Computed values

1. alpha-quartz silica, native O interstitial paired with a S atom occupying an O lattice site, charge +1, spin 1/2, about C1 symmetry, nucleus: S with 1 O at 1.57 Å and 1 Si at 2.17 Å, part of the defect and with the most spin: HSE local spin population from Voronoi analysis 0.684 electrons, s-orbital spin population in the atom's PAW sphere 0.014 electrons, p-orbital spin population in the atom's PAW sphere 0.436 electrons, integrated d spin density inside the atomic PAW sphere 0.005 electrons
2. 4H-silicon carbide, Mg atom occupying a Si lattice site paired with a Be atom occupying a Si lattice site, 4H, q = -2, Si site (4 × C at 1.88–1.89 Å): r²SCAN (remark: the ground state's spin is unsure) average partial charge from Bader analysis of 3 silicon atoms 3.4 Å away from the defect center 2.73 e, C Bader charge (one atom, 3.4 Å from the defect center) -2.71 e, average partial charge from Bader analysis of 2 silicon atoms 4.0 Å away from the defect center 2.74 e
3. solid Fe(C6H8P)(C5H5) (C6H8P has SMILES PCc1cc[cH-]c1), crystalline molecular solid, P21/c symmetry, primitive-cell Z = 4: r2SCAN-D4//rev-vdW-DF2 (remark: the same calculation in rev-vdW-DF2 missed its lab check on differences between like compounds) electronic energy change on sublimation (no vibrational terms) 86.7 kJ mol⁻¹, molar enthalpy of sublimation at T = 298 K 81.8 kJ mol⁻¹, D4 dispersion correction to the static sublimation energy 54.6 kJ mol⁻¹
4. bare cubic TaN(100), distorted, reaction HfCl3* → HfCl2* + Cl* (further dissociation; following HfCl4 → HfCl3* + Cl*; the grafted Hf is bonded to one N of the surface), periodic surface cell, 1.54 nm²: r2SCAN+rVV10 (remark: its electronic state is in doubt; the ideal slab's distortion is peculiar to this cell) change in activation barrier due to zero-point energy 0.00 eV, ZPE correction to the reaction energy 0.01 eV
5. hydrogen interstitial (H_i) in amorphous In-Sn oxide with In:Sn = 5:1, 155-atom cell, configuration 5: r²SCAN (remark: a learned potential made the glass; the activation energy is too high, to judge by measurements on In-Ga-Zn oxides) effective long-range hopping barrier with the deepest site as energy zero, charge +1 1.34 eV
6. Al diffusion along the Σ13 (510)[001] symmetric tilt grain boundary in fcc Cu: r²SCAN (remark: this method missed its lab check; may depend on the cell's width) E_m(Al_i) along [1-50], interstitial or interstitialcy 1.97 eV
7. Ta2N in P-31m, Br trapped at a vacancy of Ta: r²SCAN (remark: not checked against measurements; the lowest interstitial has a host atom off its site, which may take a high barrier to reach; in the undisturbed crystal it would dissolve less, bind to vacancies more strongly and perhaps move faster; the small cell strains the interstitial, raising its energy) common logarithm of the vacancy content per matrix atom that puts half of the Br in Br–vacancy complexes at 100 °C -78.7, common logarithm of the vacancy content per matrix atom that puts half of the Br in Br–vacancy complexes at 400 °C -43.7, common logarithm of the vacancy content per matrix atom that puts half of the Br in Br–vacancy complexes at 800 °C -27.5
8. β-Ga2O3(010), hydroxylated, terminal OH 5.8 nm⁻², bridging OH 5.8 nm⁻², reaction O-H* + AlCl3 → O-AlCl2* + HCl (first ligand exchange), periodic surface cell, 1.37 nm²: ωB97M-V//r2SCAN+rVV10 (remark: r2SCAN+rVV10 missed its lab check on barriers; a lower path may exist; the saddle may be that of another motion) activation energy from an intermediate 1.13 eV, transition-state energy relative to the separated reactants -2.10 eV, reverse barrier relative to an intermediate state 1.09 eV